First-principles data

When an uncharged 180° domain wall in an SnS-type monolayer of SnS (at -2% strain along the armchair axis with the other axis held, started between two rows, two walls per 6 cells) is calculated with r²SCAN+rVV10 (remark: not checked against measurements; the wall may be at a saddle, and functionals differ widely), the domain wall formation energy (< 0 when stripe domains are lower in energy) is 44.42 meV/Å and the polar displacement ratio u_max/u0 (peak between walls over uniform layer) is 0.90.